Computed values

## Al$_{3}$InSc$_{2}$N$_{6}$ in Cm, no. 8, -4.5% biaxial strain in the (001) plane, other dimensions held
DFT-PBEsol results
hole effective mass (harmonic mean over directions): 0.708 m_e
strain energy per atom: 78.57 meV atom⁻¹
mean in-plane stress σ$_{∥}$ (positive = tensile): -30.81 GPa

## SnMg$_{2}$GeN$_{4}$ in Pc, no. 7, +2% biaxial strain in the (001) plane, other dimensions held
mBJ results
hole effective mass (harmonic mean over directions): 0.770 m_e

## SnTiBa$_{2}$O$_{6}$ in P4/mmm, no. 123, -2.4% biaxial strain in the (100) plane
DFT-r2SCAN results
remark: doubtful
hole effective mass (harmonic mean over directions): 1.134 m_e

## CdMg$_{3}$O$_{4}$ in Pm-3m, no. 221, on the lattice of Mg3NiO4
DFT-PBEsol results
remark: doubtful
hole effective mass (harmonic mean over directions): 0.539 m_e

## Zn$_{2}$SSe in P3m1, no. 156, -3% biaxial strain in the (0001) plane
DFT-PBEsol results
hole effective mass (harmonic mean over directions): 0.354 m_e
strain energy per atom: 18.02 meV atom⁻¹
mean in-plane stress σ$_{∥}$ (positive = tensile): -4.633 GPa

## SnTiPbBaO$_{6}$ in Ama2, no. 40
DFT-PBE results
remark: doubtful
hole effective mass (harmonic mean over directions): 1.397 m_e

## Cd2Ta2O7 in Fd-3m
DFT-PBE results
remark: doubtful
hole effective mass (harmonic mean over directions): 1.649 m_e

## SbNbO$_{4}$ in Cmmm, no. 65
DFT-r2SCAN results
hole effective mass (harmonic mean over directions): 0.830 m_e